monoclinic W4U4Li2O25 (C2/c, monoclinic)
functional: r2SCAN
VB1–VB2 splitting: 0.00 eV

triclinic C14H12N2O8 (P-1, triclinic)
functional: r²SCAN+rVV10
VB1–VB2 splitting: 0.18 eV

rhombohedral AgBaSb (R3m, rhombohedral)
functional: r²SCAN+rVV10
VB1–VB2 splitting: 0.00 eV

C13H11N3O2Os (P-1)
functional: r²SCAN+rVV10
VB1–VB2 splitting: 0.44 eV

rhombohedral LaNaPo2 (R-3m, rhombohedral)
functional: r²SCAN+rVV10
VB1–VB2 splitting: 0.00 eV

rhombohedral ThZnN2 (R-3m, rhombohedral)
functional: r2SCAN
VB1–VB2 splitting: 0.06 eV

tetragonal TlLiS2 (I-42d, tetragonal)
functional: r2SCAN
VB1–VB2 splitting: 0.00 eV

Na2LiGaP2 (Ibam)
functional: r2SCAN
VB1–VB2 splitting: 0.08 eV

triclinic CAS2 (CaAl2Si2O8) (P-1, triclinic)
functional: r2SCAN
VB1–VB2 splitting: 0.01 eV

rhombohedral GeNb2O6 (R3m, rhombohedral)
functional: r2SCAN
VB1–VB2 splitting: 0.25 eV

orthorhombic NbAg2KSe4 (Ama2, orthorhombic)
functional: r²SCAN+rVV10
VB1–VB2 splitting: 0.07 eV

monoclinic LaCl2F (C2/c, monoclinic)
functional: r2SCAN
VB1–VB2 splitting: 0.04 eV

ScOsH5 (Cmcm)
functional: r2SCAN
VB1–VB2 splitting: 0.08 eV

tetragonal CuMgAs (P4/nmm, tetragonal)
functional: r2SCAN
VB1–VB2 splitting: 0.00 eV

tetragonal MgBiO2F (P4mm, tetragonal)
functional: r2SCAN
VB1–VB2 splitting: 0.01 eV

monoclinic ReCuSr2O6 (C2/m, monoclinic)
functional: r2SCAN
VB1–VB2 splitting: 0.00 eV

orthorhombic MoZrSc2O8 (Cmmm, orthorhombic)
functional: r2SCAN
VB1–VB2 splitting: 0.39 eV

triclinic C12H12F3NO3S (P1, triclinic)
functional: r²SCAN+rVV10
VB1–VB2 splitting: 0.11 eV

trigonal SnNa2As2Se6 (P-3, trigonal)
functional: r²SCAN+rVV10
VB1–VB2 splitting: 0.31 eV

orthorhombic RhTbO3 (Pnma, orthorhombic)
functional: r2SCAN
VB1–VB2 splitting: 0.00 eV

Na2MgSnBr6 (R3)
functional: r²SCAN+rVV10
VB1–VB2 splitting: 0.92 eV

trigonal YTlGeCl6 (P312, trigonal)
functional: r²SCAN+rVV10
VB1–VB2 splitting: 1.16 eV

monoclinic ScBi2Cs3S6 (C2/m, monoclinic)
functional: r²SCAN+rVV10
VB1–VB2 splitting: 0.31 eV

CsRbGa2H8 (R-3m)
functional: r2SCAN
VB1–VB2 splitting: 0.00 eV

rhombohedral PdSrCl6 (R-3m, rhombohedral)
functional: r²SCAN+rVV10
VB1–VB2 splitting: 0.39 eV

monoclinic BiNi2Sc2Sb (Pm, monoclinic)
functional: r2SCAN
VB1–VB2 splitting: 0.00 eV

tetragonal MgRb3Br5 (I4/mcm, tetragonal)
functional: r²SCAN+rVV10
VB1–VB2 splitting: 0.02 eV

hexagonal Ti3Mg2O8 (P6_3mc, hexagonal)
functional: r2SCAN
VB1–VB2 splitting: 0.00 eV

C5H6N4O (P21)
functional: r²SCAN+rVV10
VB1–VB2 splitting: 0.00 eV

CaAg2HfF8 (Pmmm)
functional: r2SCAN
VB1–VB2 splitting: 0.00 eV

tetragonal Y2Sr3O6 (I4/mmm, tetragonal)
functional: r2SCAN
VB1–VB2 splitting: 0.15 eV

rhombohedral SnBi3K3O8 (R-3m, rhombohedral)
functional: r2SCAN
VB1–VB2 splitting: 0.16 eV